{"compound": "ordered W₀.₀₆₂₅Mo₀.₉₃₇₅", "space_group": "Pm3̄m, cubic", "method": "r2SCAN+SOC", "N(E) within ~0.4 eV of EF [states/eV per atom]": 0.609}
{"compound": "barium titanium selenide", "space_group": "P3m1, trigonal", "method": "PBEsol+U", "atomic volume [Å3/atom]": 26.4}
{"compound": "cubic cesium lead bromide", "space_group": "Pm3̄m, cubic", "system": "+0.5% uniaxial strain parallel to [110]", "method": "SCAN", "computed energy band gap [eV]": 1.89}
{"compound": "In₈Al₂N₈BiSb", "space_group": "Pm, monoclinic", "method": "DFT-PBEsol", "atomic volume [Å3/atom]": 17.8}
{"compound": "ScGaSi₂", "space_group": "P3̄m1, trigonal", "method": "DFT-PBEsol", "remark": "without LO-TO splitting", "maximum zone-center phonon frequency (no LO-TO splitting) [cm^-1]": 391}
{"compound": "Au₂Cu₇Sn₃", "space_group": "P3m1, trigonal", "method": "DFT (LDA)", "remark": "doubtful: it includes the strain energy of another functional's geometry", "heat of formation [eV atom⁻¹]": 0.11}
{"compound": "Ag₄CuAuTa₂Te₈", "space_group": "I4̄m2, tetragonal", "method": "PBE0", "computed energy band gap [eV]": 2.53}
{"compound": "TaPtCu2", "space_group": "Pmmn", "method": "EAM (force field)", "remark": "without LO-TO splitting", "maximum zone-center phonon frequency (no LO-TO splitting) [cm^-1]": 236}
{"compound": "CuClI", "space_group": "P1, triclinic", "system": "50% unlike-species pairs, P1 ordering", "method": "DFT-r2SCAN", "remark": "doubtful: it includes the strain energy of another functional's geometry", "heat of formation [eV atom⁻¹]": -0.49}
{"compound": "MgSn₅Te₆", "space_group": "C2/m, monoclinic", "method": "MACE-MPA-0 (machine-learned potential)", "lowest ω_opt(Γ) (< 0 if imaginary) [cm^-1]": 24.62}
{"compound": "HfMnIrGe", "space_group": "F4̄3m, cubic", "system": "lattice parameters set to TiMnIrGe values", "method": "MS2", "magnetization M [μB per atom]": 0.00}
{"compound": "V₂Al₅Fe", "space_group": "Cmmm, orthorhombic", "method": "MACE-MPA-0 (machine-learned potential)", "atomic volume [Å3/atom]": 14.1}
{"compound": "CoCu₃Al₆", "space_group": "P3m1, trigonal", "system": "-0.5% uniaxial strain parallel to [11̄00]", "method": "DFT-r2SCAN", "a [Å]": 4.066, "lattice constant c [Å]": 9.830, "density ρ [g/cm³]": 4.839, "average nearest-neighbor distance [Å]": 2.417, "minimum first-shell distance around Co [Å]": 2.377, "longest Co–neighbour distance in the first coordination sphere [Å]": 2.761}
{"compound": "FeSi2", "space_group": "Cmce", "method": "DFT (LDA)", "computed energy band gap [eV]": 0.68, "experiment": "band gap = 0.87 eV (β, orthorhombic, 298 K, direct)"}
{"compound": "Sn₂TeS₆", "space_group": "P3̄1m, trigonal", "method": "rev-vdW-DF2", "heat of formation [eV atom⁻¹]": -0.35}
{"compound": "Co₃Ge₂S₂", "space_group": "R3̄m, rhombohedral", "method": "BLYP", "N(E) within ~0.2 eV of EF [states/eV per atom]": 0.626, "near-EF spin polarization [%]": 40.26, "maximum site-projected spin moment [μB]": 0.317}
{"compound": "CaNiF6", "space_group": "R-3", "method": "r2SCAN+rVV10", "remark": "doubtful", "harmonic average of the effective mass of holes over crystal directions [m₀]": 6.115}
{"compound": "Ni₈GaGe₂", "space_group": "Immm, orthorhombic", "method": "DFT-r2SCAN", "a [Å]": 3.676, "b [Å]": 6.377, "lattice constant c [Å]": 10.86, "density ρ [g/cm³]": 8.931, "average nearest-neighbor distance [Å]": 2.397}
{"compound": "C4H5IN2O", "space_group": "P-1", "system": "-1.5% biaxial strain in the (010) plane", "method": "rVV10", "harmonic average of the effective mass of holes over crystal directions [m₀]": 2.876, "strain energy [meV atom⁻¹]": 0.523, "mean in-plane stress σ∥ (positive = tensile) [GPa]": -0.497}
{"compound": "CaMgPb₂P₄", "space_group": "I4̄, tetragonal", "method": "PET-MAD-S 1.6+D3(BJ) (machine-learned potential)", "atomic volume [Å3/atom]": 28.3}
{"compound": "MgCd₂Te₃", "space_group": "Cm, monoclinic", "system": "Cm ordering", "method": "DFT-r2SCAN", "E − E(Cc ordering) [meV atom⁻¹]": 0.044}
{"compound": "SrZrSe3", "space_group": "Pnma", "system": "+0.5% uniaxial strain along [001]", "method": "SG4", "remark": "doubtful: the gap is so narrow that the bands may be crossed or inverted", "computed minimum direct band gap [eV]": 0.117}
{"compound": "Li₂ZnBr₂I₂", "space_group": "P1, triclinic", "method": "DFT-PBEsol", "remark": "without LO-TO splitting", "maximum zone-center phonon frequency (no LO-TO splitting) [cm^-1]": 330}
{"compound": "Ba₅SrLa₂Zn₈", "space_group": "I4/mmm, tetragonal", "method": "PET-MAD-S 1.6 (machine-learned potential)", "arithmetic mean of the Voigt and Reuss shear moduli [GPa]": 16.41, "Young's modulus E in the Hill approximation [GPa]": 41.46, "elastic stiffness constant C11 [GPa]": 53.10, "elastic stiffness constant C12 [GPa]": 15.24, "elastic stiffness constant C13 [GPa]": 19.44, "elastic stiffness constant C33 [GPa]": 48.22}